Simulation summary

SrZnSSe (space group R3m, No. 160) was studied in MACE-MPA-0 (machine-learned potential), where its formation energy equals -1.18 eV/atom.

Within r2SCAN, LuRu2GaC (space group Cmcm, No. 63) (remark: doubtful: it includes the strain energy of another functional's geometry) is found to have a formation energy of -0.45 eV/atom.

ordered Sr0.25Ca0.75O (space group Pm-3m, No. 221) was studied in HSE06, where its formation energy equals -2.93 eV/atom.

Within PET-MAD-S 1.6+D3(BJ) (machine-learned potential), Na2HI (space group P4/mmm) is found to have a formation energy of -0.78 eV/atom.

Within WC, Al6N5As (space group R3, No. 146) (remark: doubtful: it includes the strain energy of another functional's geometry) is found to have a formation energy of -1.11 eV/atom.

Within PBEsol, ordered Hg0.6Zn0.4S0.2Te0.8 (space group R3m, No. 160) is found to have a formation energy of -0.22 eV/atom.

Within r2SCAN+D3(BJ), ordered In1.5Al1.5NAs2 (space group P3m1, No. 156) (remark: doubtful: it includes the strain energy of another functional's geometry) is found to have a formation energy of -0.23 eV/atom.

CaMg2MnSe4 (space group Fmmm, No. 69) was studied in r2SCAN, where its formation energy equals -1.50 eV/atom.

Cs2YScS4 (space group P-3m1, No. 164) was studied in PBEsol, where its formation energy equals -1.82 eV/atom.

CaLaGeSn (space group Amm2) was studied in LDA, where its formation energy equals -0.74 eV/atom.

Mn2Ga2S5 (space group P-3m1, No. 164) (in the ferromagnetic phase) was studied in r2SCAN+rVV10, where its formation energy equals -0.99 eV/atom.

Within BEEF-vdW, La2Mn2Al2C (space group C2/m, No. 12) (in the ferromagnetic phase) (remark: doubtful: it includes the strain energy of another functional's geometry) is found to have a formation energy of -0.22 eV/atom.

Th2NAsO (space group Cm, No. 8) was studied in r2SCAN, where its formation energy equals -2.55 eV/atom.

Mn5Co (space group Amm2) was studied in RPA@r2SCAN, where its formation energy equals 0.03 eV/atom.

Within MS1, HfRu2NiGe2 (space group P-4m2, No. 115) (remark: doubtful: it includes the strain energy of another functional's geometry) is found to have a formation energy of -0.28 eV/atom.

ordered Lu4FeIn0.5Ga2.5 (space group I4/mmm, No. 139) was studied in HSE06 (remark: doubtful: it includes the strain energy of another functional's geometry), where its formation energy equals -0.33 eV/atom.